First-principles data

PBE0-D3(BJ)/SMD//B3LYP-D4 gives the aqueous oxidation of the Ge-Si bond of Ge(SiH3)(OH)2-SiH3 (a cluster model of SiGe) by HO2⁻ (2 further explicit waters, etchant at 1 mol/L, multistep oxidation) (remark: this method missed its lab check) a Gibbs free energy of the reactant complex relative to the separated reactants at 25 °C of 14.7 kJ/mol, a free energy of the Ge–O bond-forming transition state TS1 relative to the isolated reactants at 25 °C of 26.5 kJ/mol, a Gibbs free energy of the first intermediate (adduct) relative to the separated reactants at 25 °C of 22.3 kJ/mol, a Gibbs energy of the second transition state relative to the separated reactants (Si-O forms and Ge-O breaks, 25 °C) of 37.4 kJ/mol, a Gibbs energy of the second intermediate relative to the separated reactants (with the bond whole, 25 °C) of 4.0 kJ/mol and a G(TS3, Ge-Si breaking) − ΣG(isolated reactants) at 25 °C of 25.5 kJ/mol.
ωB97M-V/C-PCM//B3LYP-D4 predicts that the aqueous cleavage of the Si-Si bond of SiH-Si at a corner of a ten-atom cage cut from silicon and capped with H, as on a (111) face (a cluster model of silicon) by water (associative reaction in pure water with 3 more waters included explicitly) (remark: this method missed its lab check) has a Gibbs free energy of the reactant complex relative to the separated reactants at 25 °C of 29.8 kJ/mol, a Gibbs free energy of the first intermediate (adduct) relative to the separated reactants at 25 °C of 129.9 kJ/mol, a free energy of the Si–Si cleavage transition state TS2 at 25 °C relative to the reactants at infinite separation of 151.5 kJ/mol, a ΔG of the second intermediate vs. separated reactants (bond broken, new group bound to the center, 25 °C) of 143.9 kJ/mol and a Gibbs free energy change from the separated reactants to the product complex at 25 °C of -17.5 kJ/mol.
DLPNO-CCSD(T)/CBS//B3LYP-D4 plus ωB97M-V/SMD solvation predicts that Si-Si bond cleavage in SiH(SiH3)2-SiH3 (a cluster model of silicon) by F⁻ in aqueous solution (3 additional explicit water molecules, 1 M etchant, direct pathway without adduct formation) (remark: this method missed its lab check) has a Gibbs free energy of the reactant complex relative to the separated reactants at 25 °C of 35.1 kJ/mol, a Gibbs energy of the first transition state relative to the separated reactants (Si-F forms, Si-O forms and Si-Si breaks, 25 °C) of 127.6 kJ/mol, a ΔG(INT) relative to isolated reactants (bond cleaved, new group on central atom, T = 25 °C) of 124.7 kJ/mol, a free energy of the hydrogen-transfer transition state TS2 with respect to the isolated reactants at 25 °C of 128.5 kJ/mol and a Gibbs free energy change from the separated reactants to the product complex at 25 °C of -0.3 kJ/mol.
PBE0-D3(BJ)/SMD//B3LYP-D4 predicts that Si–O scission in SiO2 by NH2OH(aq) (attacking atom: O, cluster model: Si(OSiH3)(OH)2-OSiH3) (3 additional explicit water molecules, 1 M etchant, associative mechanism) (remark: this method missed its lab check) has a Gibbs free energy of the reactant complex relative to the separated reactants at 25 °C of 14.0 kJ/mol, a free energy of the Si–O bond-forming transition state TS1 relative to the isolated reactants at 25 °C of 45.4 kJ/mol, a Gibbs free energy of the intermediate (adduct) relative to the separated reactants at 25 °C of 39.0 kJ/mol, a Gibbs free energy of TS2 (Si–O bond cleavage) relative to the separated reactants at 25 °C of 88.1 kJ/mol and a Gibbs free energy change from the separated reactants to the product complex at 25 °C of 38.5 kJ/mol.
r²SCAN-D4/SMD//B3LYP-D4 gives the wet-etch step in which aqueous F⁻ with NH4⁺ cleaves the Si-Si bond of Si(SiH3)(OH)2-SiH3 (cluster model of Si) (microsolvated by 3 additional H2O, c(preassociated etchant) = 1 mol/L, associative path) (remark: this method missed its lab check) a Gibbs free energy of the reactant complex relative to the separated reactants at 25 °C of 5.2 kJ/mol, a free energy of the Si–F bond-forming transition state TS1 relative to the isolated reactants at 25 °C of 37.6 kJ/mol, a Gibbs free energy of the first intermediate (adduct) relative to the separated reactants at 25 °C of 28.4 kJ/mol, a free energy of the Si–Si cleavage transition state TS2 at 25 °C relative to the reactants at infinite separation of 45.2 kJ/mol, a ΔG of the second intermediate vs. separated reactants (bond broken, new group bound to the center, 25 °C) of 24.8 kJ/mol and a ΔG(TS3, H transfer) vs. separated reactants at 25 °C of 21.1 kJ/mol.
r²SCAN-D4/SMD//B3LYP-D4 predicts that Si-Cl bond breaking in SiCl2(OH)-Cl (etch species: HF2⁻, solvent: water) (3 additional explicit water molecules, 1 M etchant, associative mechanism) (remark: this method missed its lab check) has a Gibbs free energy of the reactant complex relative to the separated reactants at 25 °C of 6.7 kJ/mol, a ΔG‡(TS1) vs. separated reactants (Si–F formation + H transfer, 25 °C) of 27.6 kJ/mol, a Gibbs free energy of the intermediate (adduct) relative to the separated reactants at 25 °C of -27.8 kJ/mol, a Gibbs free energy of TS2 (Si–Cl bond cleavage) relative to the separated reactants at 25 °C of -14.6 kJ/mol and a Gibbs free energy change from the separated reactants to the product complex at 25 °C of -84.4 kJ/mol.
ωB97M-V/SMD//B3LYP-D4 predicts that the aqueous cleavage of the Si-O bond of Si(OH)3-OSiH3 (a cluster model of SiO2) by acetic acid (3 further explicit waters, etchant at 1 mol/L, associative path) (remark: this method missed its lab check) has a Gibbs free energy of the reactant complex relative to the separated reactants at 25 °C of 15.1 kJ/mol, a free energy of the Si–O bond-forming transition state TS1 relative to the isolated reactants at 25 °C of 79.2 kJ/mol, a Gibbs free energy of the intermediate (adduct) relative to the separated reactants at 25 °C of 74.1 kJ/mol and a Gibbs free energy change from the separated reactants to the product complex at 25 °C of 50.9 kJ/mol.
ωB97M-V/SMD//B3LYP-D4 gives Si–N bond cleavage by HF together with H3O⁺ in the silicon nitride cluster model Si(NH2)3-NH2 in aqueous solution (microsolvated by 3 additional H2O, c(preassociated etchant) = 1 mol/L, associative path) (remark: this method missed its lab check) a Gibbs free energy of the reactant complex relative to the separated reactants at 25 °C of -44.7 kJ/mol, a free energy of the Si–O bond-forming transition state TS1 relative to the isolated reactants at 25 °C of -36.5 kJ/mol, a Gibbs free energy of the first intermediate (adduct) relative to the separated reactants at 25 °C of -78.4 kJ/mol, a free energy of the hydrogen-transfer transition state TS2 with respect to the isolated reactants at 25 °C of -64.6 kJ/mol, a ΔG(IM2) relative to isolated reactants (adduct, T = 25 °C) of -101.3 kJ/mol and a Gibbs free energy of TS3 (2 H transfers) relative to the separated reactants at 25 °C of -89.8 kJ/mol.
PBE0-D3(BJ)/SMD//B3LYP-D4 gives hydrolytic cleavage of the gallium–nitrogen bond of the GaN model compound GaCl2(H2O)-NH2 by H3O⁺ in aqueous acid (1 M etchant, +3 explicit H2O, hydrolytic cleavage) (remark: this method missed its lab check; includes the metal's uptake of water; the metal may hold too few waters) a Gibbs free energy of the reactant complex relative to the separated reactants at 25 °C of 9.1 kJ/mol, a Gibbs energy of the transition state relative to the separated reactants (Ga-N breaks and H transfer, 25 °C) of 59.7 kJ/mol and a Gibbs free energy change from the separated reactants to the product complex at 25 °C of -2.4 kJ/mol.
LC-ωPBE-D3(BJ)/SMD//B3LYP-D4 gives the aqueous cleavage of the In-O bond of In(OH)2(H2O)-OGa(OH)2(H2O) (a cluster model of an oxide of In, Ga, Zn or Sn, such as IGZO or ITO) by HCl (3 additional explicit water molecules, 1 M preassociated etchant, incoming ligand binds to the metal first) (remark: this method missed its lab check; includes the metal's uptake of water; the metal may hold too few waters; forms with a further bridge, which can be much lower, were left out) a Gibbs free energy of the reactant complex relative to the separated reactants at 25 °C of -89.9 kJ/mol, a free energy of the In–Cl bond-forming transition state TS1 relative to the isolated reactants at 25 °C of -50.3 kJ/mol, a G_rel of the intermediate after coordination of a new non-water ligand to the metal and before bond cleavage (25 °C, reference: separated reactants) of -107.3 kJ/mol, a Gibbs free energy of TS2 (In–O bond cleavage) relative to the separated reactants at 25 °C of -73.7 kJ/mol and a Gibbs free energy change from the separated reactants to the product complex at 25 °C of -81.3 kJ/mol.
ωB97M-V/C-PCM//B3LYP-D4 gives the aqueous cleavage of the Zn-O bond of Zn(OH)(H2O)2-OSn(OH)3 (a cluster model of an oxide of In, Ga, Zn or Sn, such as IGZO or ITO) by water (+3 explicit H2O, pure H2O, hydrolysis) (remark: this method missed its lab check; includes the metal's uptake of water; the metal may hold too few waters; forms with a further bridge, which can be much lower, were left out) a Gibbs free energy of the reactant complex relative to the separated reactants at 25 °C of -77.5 kJ/mol, a Gibbs energy of the activated complex for zinc–oxygen bond rupture minus that of the isolated reactants at 25 °C of -52.0 kJ/mol and a Gibbs free energy change from the separated reactants to the product complex at 25 °C of -63.4 kJ/mol.
ωB97M-V/SMD//B3LYP-D4 gives the Si(NH2)2F-NHSiH3 + HF reaction in water (Si–N bond breaking, silicon nitride cluster model) (3 additional explicit water molecules, 1 M etchant, associative mechanism) (remark: this method missed its lab check) a Gibbs free energy of the reactant complex relative to the separated reactants at 25 °C of 20.2 kJ/mol, a free energy of the Si–F bond-forming transition state TS1 relative to the isolated reactants at 25 °C of 25.1 kJ/mol, a Gibbs free energy of the first intermediate (adduct) relative to the separated reactants at 25 °C of -48.6 kJ/mol, a free energy of the second transition state (formation of the Si–O bond) relative to the isolated reactants at 25 °C of 6.2 kJ/mol, a ΔG(IM2) relative to isolated reactants (adduct, T = 25 °C) of 2.9 kJ/mol and a Gibbs free energy of TS3 (3 H transfers) relative to the separated reactants at 25 °C of 7.1 kJ/mol.
ωB97M-V/C-PCM//B3LYP-D4 gives the wet-chemical oxidation of the silicon–germanium bond in SiH(GeH3)(SiH3)–GeH3 (SiGe cluster model) by aqueous peracetic acid (oxidation by a one-step mechanism, 1 mol dm⁻³ etchant, 3 explicit water molecules added) (remark: this method missed its lab check) a Gibbs free energy of the reactant complex relative to the separated reactants at 25 °C of 36.8 kJ/mol, a Gibbs energy of the transition state relative to the separated reactants (Si-O forms, Ge-O forms, Si-Ge breaks, O-O breaks and H transfer, 25 °C) of 134.9 kJ/mol and a Gibbs free energy change from the separated reactants to the product complex at 25 °C of -376.2 kJ/mol.
ωB97M-V/SMD//B3LYP-D4 gives the wet-etch step in which H3PO4 in water breaks the Si-N bond of the SiCN cluster model Si(OH)3-N(CH3)2 (3 additional explicit water molecules, 1 M etchant, associative mechanism) (remark: this method missed its lab check) a Gibbs free energy of the reactant complex relative to the separated reactants at 25 °C of -29.2 kJ/mol, a free energy of the Si–O bond-forming transition state TS1 relative to the isolated reactants at 25 °C of -13.3 kJ/mol, a Gibbs free energy of the intermediate (adduct) relative to the separated reactants at 25 °C of -42.5 kJ/mol, a Gibbs free energy of TS2 (Si–N bond cleavage) relative to the separated reactants at 25 °C of -13.0 kJ/mol and a Gibbs free energy change from the separated reactants to the product complex at 25 °C of -101.1 kJ/mol.
r²SCAN-D4/SMD//B3LYP-D4 gives the aqueous reaction in which the HO2⁻ anion oxidizes the silicon–germanium bond of the SiGe model cluster SiH2(OH)-GeH3 (3 extra explicit H2O, [etchant] = 1 M, multistep oxidation pathway) (remark: this method missed its lab check) a Gibbs free energy of the reactant complex relative to the separated reactants at 25 °C of -18.1 kJ/mol, a free energy of the Si–O bond-forming transition state TS1 relative to the isolated reactants at 25 °C of 19.3 kJ/mol, a Gibbs free energy of the intermediate (adduct) relative to the separated reactants at 25 °C of -4.4 kJ/mol, a ΔG(TS2) vs. separated reactants (Ge–O forming, Si–Ge and O–O breaking, H transfer, 25 °C) of -18.8 kJ/mol and a Gibbs free energy change from the separated reactants to the product complex at 25 °C of -452.4 kJ/mol.
LC-ωPBE-D3(BJ)/SMD//B3LYP-D4 predicts that the breaking of the silicon–silicon bond in Si(SiH3)(SnH3)(OH)-SiH3 (a molecular model of SiGeSn) by the HF2⁻ ion in water (3 additional explicit water molecules, 1 M etchant, associative mechanism) (remark: this method missed its lab check) has a Gibbs free energy of the reactant complex relative to the separated reactants at 25 °C of 21.3 kJ/mol, a free energy of the Si–F bond-forming transition state TS1 relative to the isolated reactants at 25 °C of 58.9 kJ/mol, a Gibbs free energy of the intermediate (adduct) relative to the separated reactants at 25 °C of 43.0 kJ/mol, a G_rel of TS2 (Si–Si scission + 2 H transfers, 25 °C, zero at isolated reactants) of 105.5 kJ/mol and a Gibbs free energy change from the separated reactants to the product complex at 25 °C of -63.0 kJ/mol.
LC-ωPBE-D3(BJ)/SMD//B3LYP-D4 gives the reaction in water in which the HO2⁻ anion oxidizes the Ge–H bond of GeH3-H (oxidation by a one-step mechanism, 1 mol dm⁻³ etchant, 3 explicit water molecules added) (remark: this method missed its lab check) a Gibbs free energy of the reactant complex relative to the separated reactants at 25 °C of 15.8 kJ/mol, a Gibbs energy of the transition state relative to the separated reactants (Ge-O forms, H-O forms, Ge-H breaks, O-O breaks and H transfer, 25 °C) of 163.2 kJ/mol and a Gibbs free energy change from the separated reactants to the product complex at 25 °C of -341.8 kJ/mol.
ωB97M-V/SMD//B3LYP-D4 gives the aqueous oxidation of the Si-C bond of SiF3-CH3 (a cluster model of a low-k organosilicate) by H2O2 with F⁻ (multi-step oxidation pathway, 3 extra explicit waters, 1 mol L⁻¹ pre-associated etchant) (remark: this method missed its lab check) a Gibbs free energy of the reactant complex relative to the separated reactants at 25 °C of 25.6 kJ/mol, a ΔG‡(TS1) vs. separated reactants (Si–O formation + H transfer, 25 °C) of 35.3 kJ/mol, a Gibbs free energy of the intermediate (adduct) relative to the separated reactants at 25 °C of 25.5 kJ/mol and a Gibbs free energy change from the separated reactants to the product complex at 25 °C of -351.6 kJ/mol.
ωB97M-V/SMD//B3LYP-D4 gives the reaction of OH⁻ with Si(OSiH3)2(GeH3)-GeH3 in water, breaking the Si–Ge bond (cluster model of native-oxide-covered SiGe) (3 additional explicit water molecules, 1 M etchant, associative mechanism) (remark: this method missed its lab check) a Gibbs free energy of the reactant complex relative to the separated reactants at 25 °C of 35.5 kJ/mol, a ΔG‡(TS1) vs. separated reactants (Si–O formation + H transfer, 25 °C) of 36.3 kJ/mol, a Gibbs free energy of the first intermediate (adduct) relative to the separated reactants at 25 °C of -5.9 kJ/mol, a ΔG of the second intermediate vs. separated reactants (bond broken, new group bound to the center, 25 °C) of -42.0 kJ/mol, a ΔG(TS3, H transfer) vs. separated reactants at 25 °C of -30.1 kJ/mol and a Gibbs free energy change from the separated reactants to the product complex at 25 °C of -119.8 kJ/mol.
ωB97M-V/SMD//B3LYP-D4 gives the aqueous cleavage of the Ge-Si bond of GeH2(SiH3)-SiH3 (a cluster model of SiGe) by NH3 (3 further explicit waters, etchant at 1 mol/L, direct path with no adduct) (remark: this method missed its lab check) a Gibbs free energy of the reactant complex relative to the separated reactants at 25 °C of 28.0 kJ/mol, a ΔG(INT) relative to isolated reactants (bond cleaved, new group on central atom, T = 25 °C) of 159.8 kJ/mol, a ΔG(separated reactants → TS2) at 25 °C with 2 H transfers in TS2 of 176.1 kJ/mol and a Gibbs free energy change from the separated reactants to the product complex at 25 °C of 39.3 kJ/mol.
ωB97M-V/C-PCM//B3LYP-D4 gives the aqueous cleavage of the Si-N bond of SiF3-N(SiH3)2 (a cluster model of silicon nitride) by water (helped by H2SO4) (3 further explicit waters, etchant at 1 mol/L, its parts already together, associative path) (remark: this method missed its lab check) a Gibbs free energy of the reactant complex relative to the separated reactants at 25 °C of 27.7 kJ/mol, a ΔG‡(TS1) vs. separated reactants (Si–O formation + H transfer, 25 °C) of 41.4 kJ/mol, a Gibbs free energy of the first intermediate (adduct) relative to the separated reactants at 25 °C of 51.2 kJ/mol, a free energy of the hydrogen-transfer transition state TS2 with respect to the isolated reactants at 25 °C of 53.9 kJ/mol, a ΔG(IM2) relative to isolated reactants (adduct, T = 25 °C) of 22.8 kJ/mol and a G_rel of the 3rd TS (Si-O bond-forming step, T = 25 °C, zero at separated reactants) of 42.9 kJ/mol.
ωB97M-V/SMD//B3LYP-D4 gives the wet-etch step in which HF in water breaks the Si-O bond of the SiO2 cluster model Si(OSiH3)(OH)2-OSiH3 (1 further explicit water, etchant at 1 mol/L, associative path) (remark: this method missed its lab check) a Gibbs free energy of the reactant complex relative to the separated reactants at 25 °C of 21.9 kJ/mol, a relative Gibbs free energy of TS1 (Si-F bond forming and 2 H transfers, 25 °C, separated reactants set to zero) of 77.7 kJ/mol, a Gibbs free energy of the first intermediate (adduct) relative to the separated reactants at 25 °C of 23.8 kJ/mol, a ΔG(separated reactants → TS2) at 25 °C with 2 H transfers in TS2 of 68.2 kJ/mol, a ΔG(IM2) relative to isolated reactants (adduct, T = 25 °C) of 39.6 kJ/mol and a Gibbs free energy change from the separated reactants to the product complex at 25 °C of 11.9 kJ/mol.
DLPNO-CCSD(T)/CBS//B3LYP-D4 plus ωB97M-V/SMD solvation gives H3O⁺-mediated hydrolysis of the Si–C bond of the SiC or SiCO model cluster SiF3-CH2SiH3 in water (3 additional explicit water molecules, 1 M etchant, associative mechanism) (remark: this method missed its lab check; probably too high, as the hydronium must stay beside the bond) a Gibbs free energy of the reactant complex relative to the separated reactants at 25 °C of 41.2 kJ/mol, a Gibbs free energy of the intermediate (adduct) relative to the separated reactants at 25 °C of 73.6 kJ/mol, a Gibbs energy of the second transition state relative to the separated reactants (Si-O forms, Si-C breaks and 3 H transfers, 25 °C) of 196.1 kJ/mol and a Gibbs free energy change from the separated reactants to the product complex at 25 °C of -21.3 kJ/mol.
r²SCAN-D4/SMD//B3LYP-D4 predicts that the aqueous cleavage of the Si-O bond of Si(OSiH3)2(CH3)-OSiH3 (a cluster model of a low-k organosilicate) by water (helped by NH3) (3 further explicit waters, etchant at 1 mol/L, associative path) (remark: this method missed its lab check) has a Gibbs free energy of the reactant complex relative to the separated reactants at 25 °C of 31.3 kJ/mol, a ΔG‡(TS1) vs. separated reactants (Si–O formation + H transfer, 25 °C) of 58.2 kJ/mol, a Gibbs free energy of the intermediate (adduct) relative to the separated reactants at 25 °C of 51.3 kJ/mol, a Gibbs free energy of TS2 (Si–O bond cleavage) relative to the separated reactants at 25 °C of 66.9 kJ/mol and a Gibbs free energy change from the separated reactants to the product complex at 25 °C of 17.7 kJ/mol.
DLPNO-CCSD(T)/CBS//B3LYP-D4 plus ωB97M-V/SMD solvation predicts that the Si-C bond-breaking step in wet etching of low-k SiCOH (modeled by the SiF3-CH3 cluster) by aqueous HF2⁻ (4 additional explicit water molecules, 1 M etchant, associative mechanism) (remark: this method missed its lab check) has a Gibbs free energy of the reactant complex relative to the separated reactants at 25 °C of 30.2 kJ/mol, a free energy of the Si–F bond-forming transition state TS1 relative to the isolated reactants at 25 °C of 34.3 kJ/mol, a Gibbs free energy of the first intermediate (adduct) relative to the separated reactants at 25 °C of 6.0 kJ/mol, a relative Gibbs energy of TS2 (Si-F formation and H transfer, 25 °C, separated reactants = 0) of 37.9 kJ/mol, a ΔG(IM2) relative to isolated reactants (adduct, T = 25 °C) of 36.9 kJ/mol and a Gibbs energy of the third transition state relative to the separated reactants (Si-C breaks and 3 H transfers, 25 °C) of 121.0 kJ/mol.
PBE0-D3(BJ)/SMD//B3LYP-D4 predicts that Si-H bond breaking by aqueous HF2⁻ etchant on silicon (SiH(SiH3)2-H cluster model) (4 additional explicit water molecules, 1 M etchant, associative mechanism) (remark: this method missed its lab check) has a Gibbs free energy of the reactant complex relative to the separated reactants at 25 °C of 30.5 kJ/mol, a free energy of the Si–F bond-forming transition state TS1 relative to the isolated reactants at 25 °C of 73.3 kJ/mol, a Gibbs free energy of the intermediate (adduct) relative to the separated reactants at 25 °C of 67.5 kJ/mol, a free energy of the second transition state (Si–H bond breaking and hydrogen transfer) with respect to the isolated reactants at 25 °C of 77.5 kJ/mol and a Gibbs free energy change from the separated reactants to the product complex at 25 °C of -18.9 kJ/mol.
ωB97M-V/SMD//B3LYP-D4 gives the aqueous cleavage of the Si-O bond of Si(OH)2F-OSiH3 (a cluster model of SiO2) by water (helped by NH4⁺) (3 additional explicit water molecules, 1 M etchant, associative mechanism) (remark: this method missed its lab check) a Gibbs free energy of the reactant complex relative to the separated reactants at 25 °C of 16.8 kJ/mol, a free energy of the Si–O bond-forming transition state TS1 relative to the isolated reactants at 25 °C of 48.9 kJ/mol, a Gibbs free energy of the first intermediate (adduct) relative to the separated reactants at 25 °C of 39.4 kJ/mol, a ΔG(IM2) relative to isolated reactants (adduct, T = 25 °C) of 57.4 kJ/mol, a Gibbs energy ΔG at 25 °C of the third intermediate (an adduct) referenced to infinitely separated reactants of 54.2 kJ/mol and a TS4 Gibbs energy ΔG referenced to the separate reactants at 25 °C (Si–O bond rupture) of 57.6 kJ/mol.
ωB97M-V/SMD//B3LYP-D4 gives the aqueous cleavage of the Si-F bond of Si(OSiH3)3-F (a cluster model of fluorinated SiO2) by HO2⁻ (keeping its O-O bond) (3 further explicit waters, etchant at 1 mol/L, associative path) (remark: this method missed its lab check) a Gibbs free energy of the reactant complex relative to the separated reactants at 25 °C of 21.7 kJ/mol, a Gibbs free energy of the intermediate (adduct) relative to the separated reactants at 25 °C of -17.6 kJ/mol, a Gibbs free energy of TS2 (Si–F bond cleavage) relative to the separated reactants at 25 °C of 9.1 kJ/mol and a Gibbs free energy change from the separated reactants to the product complex at 25 °C of -3.5 kJ/mol.
ωB97M-V/SMD//B3LYP-D4 predicts that H2O2-induced Ge–Si bond oxidation with F⁻ participation in aqueous medium for a cluster mimicking SiGe (GeH2(SiH3)-SiH3) (multi-step oxidation pathway, 3 extra explicit waters, 1 mol L⁻¹ pre-associated etchant) (remark: this method missed its lab check) has a Gibbs free energy of the reactant complex relative to the separated reactants at 25 °C of 25.7 kJ/mol, a free energy of the Si–F bond-forming transition state TS1 relative to the isolated reactants at 25 °C of 44.4 kJ/mol, a G_rel of the first intermediate (uncleaved bond) at 25 °C, referenced to the free reactants of 39.3 kJ/mol, a Gibbs free energy of TS2 (Ge–Si bond cleavage) relative to the separated reactants at 25 °C of 50.9 kJ/mol, a Gibbs free energy of the second intermediate (bond cleaved, nothing in its place) relative to the separated reactants at 25 °C of 46.8 kJ/mol and a Gibbs energy of the third intermediate relative to the separated reactants (with the bond broken and nothing in its place, 25 °C) of 43.9 kJ/mol.
LC-ωPBE-D3(BJ)/SMD//B3LYP-D4 predicts that nucleophilic attack by F⁻(aq) on the SiON model cluster Si(OSiH3)2(OH)-NHSiH3 with rupture of the Si–N bond (3 additional explicit water molecules, 1 M etchant, associative mechanism) (remark: this method missed its lab check) has a Gibbs free energy of the reactant complex relative to the separated reactants at 25 °C of 26.0 kJ/mol, a free energy of the Si–F bond-forming transition state TS1 relative to the isolated reactants at 25 °C of 46.3 kJ/mol, a Gibbs free energy of the first intermediate (adduct) relative to the separated reactants at 25 °C of 33.3 kJ/mol, a free energy of the hydrogen-transfer transition state TS2 with respect to the isolated reactants at 25 °C of 71.3 kJ/mol, a ΔG(IM2) relative to isolated reactants (adduct, T = 25 °C) of 64.9 kJ/mol and a ΔG(TS3, H transfer) vs. separated reactants at 25 °C of 65.9 kJ/mol.
ωB97M-V/C-PCM//B3LYP-D4 predicts that In-Sb bond oxidation in an aqueous medium with H2O2 as the oxidizing agent (InSb represented by an In(OH)2(H2O)-SbH2 cluster) (3 extra explicit H2O, [etchant] = 1 M, multistep oxidation pathway) (remark: this method missed its lab check; includes the metal's uptake of water; the metal may hold too few waters) has a Gibbs free energy of the reactant complex relative to the separated reactants at 25 °C of -17.0 kJ/mol, a relative Gibbs free energy of TS1 (In-O bond forming and 2 H transfers, 25 °C, separated reactants set to zero) of 12.8 kJ/mol, a G_rel of the intermediate after coordination of a new non-water ligand to the metal and before bond cleavage (25 °C, reference: separated reactants) of -22.6 kJ/mol and a Gibbs free energy change from the separated reactants to the product complex at 25 °C of -298.0 kJ/mol.
r²SCAN-D4/SMD//B3LYP-D4 predicts that the aqueous cleavage of the Zn-O bond of Zn(OH)(H2O)2-OZn(OH)(H2O)2 (a cluster model of an oxide of In, Ga, Zn or Sn, such as IGZO or ITO) by F⁻ (pathway with the entering group first bound to the metal, at 1 M etchant with 3 more explicit waters) (remark: this method missed its lab check; includes the metal's uptake of water; the metal may hold too few waters; forms with a further bridge, which can be much lower, were left out) has a Gibbs free energy of the reactant complex relative to the separated reactants at 25 °C of -13.1 kJ/mol, a free energy of the Zn–F bond-forming transition state TS1 relative to the isolated reactants at 25 °C of 9.1 kJ/mol, a G_rel of the intermediate after coordination of a new non-water ligand to the metal and before bond cleavage (25 °C, reference: separated reactants) of -14.0 kJ/mol, a Gibbs free energy of TS2 (Zn–O bond cleavage) relative to the separated reactants at 25 °C of 15.5 kJ/mol and a Gibbs free energy change from the separated reactants to the product complex at 25 °C of -2.2 kJ/mol.